DFT results

| Formula | System | Method | Remark | Result |
|---|---|---|---|---|
| free-standing (100) slab of polar orthorhombic (Pca21) HfO2 with 6 cation layers | polar c axis, coverage of 2 NH3 per 25 Å² on each face | r2SCAN+rVV10 | not checked against measurements; it may have no barrier to the lower form; only metastable | average bond length of surface NH2 bridging 2 metal atoms 2.24 angstrom; average Bader charge per surface NH2 group with 2 cation neighbors -0.60 e; average M–NH3 bond length for surface NH3 coordinated to 1 cation 2.48 angstrom; mean net Bader charge of NH3 attached to 1 cation at the surface 0.04 e; average bond length of 2-fold coordinated surface O 2.01 angstrom; average net atomic charge (Bader) of surface oxygen with 2 cation neighbors -1.28 e |
| β-Ga2O3(-201) slab in vacuum (6 cation layers, bulk space group C2/m) | Miller indices referred to a 12.2 × 3.0 × 5.8 Å cell, 2×1 surface cell, 1 NH3 adsorbed per 45 Å² cell on each surface | r2SCAN+rVV10 | not checked against measurements; sensitive to the arrangement of H | avg. bond length of NH2 bound to 2 cations (lower-E_vac face) 2.04 angstrom; average partial charge (Bader) on NH2 attached to 2 cations on the face where the vacuum level is lower -0.51 e; ⟨M–O⟩ bond length of 2-coordinated O at the lower-vacuum-level termination 1.82 angstrom; mean Bader partial charge of O with cation coordination number 2 at the lower-vacuum-level termination -1.27 e; ⟨M–O⟩ bond length of 3-coordinated O at the lower-vacuum-level termination 1.90 angstrom; mean Bader partial charge of O with cation coordination number 3 at the lower-vacuum-level termination -1.29 e |
| free-standing (101) slab of polar orthorhombic (Pca21) ZrO2 with 8 cation layers | polar axis [001], adsorbed species: NH2⁻ (positive face) and H⁺ (negative face), 1 each per 37 Å² | r2SCAN+rVV10 | not checked against measurements | mean metal–NH2 distance for NH2 bonded to 2 metal atoms at the positive polar face 2.34 angstrom; mean Bader charge of μ_2-NH2 on the face at the positive end of the polarization -0.63 e; average metal–oxygen bond distance for O bonded to 2 cations at the positively poled surface 2.04 angstrom; average Bader charge on O atoms bonded to 2 cations at the positively polarized surface -1.30 e; average metal–oxygen bond distance for O bonded to 3 cations at the positively poled surface 2.14 angstrom; average Bader charge on O atoms bonded to 3 cations at the positively polarized surface -1.33 e |
| cubic MgO (110) slab model (rock salt, Fm-3m, 10 cation layers, no substrate) | 1 adsorbed NH3 per face in a 2×2 cell (50 Å²) | r2SCAN+rVV10 | not checked against measurements | average bond length of surface NH2 bridging 2 metal atoms 2.08 angstrom; average Bader charge per surface NH2 group with 2 cation neighbors -0.80 e; average bond length of 4-fold coordinated surface O 2.02 angstrom; average net atomic charge (Bader) of surface oxygen with 4 cation neighbors -1.63 e; average bond length of surface OH bridging 3 metal atoms 2.07 angstrom; average Bader charge per surface OH group with 3 cation neighbors -0.89 e |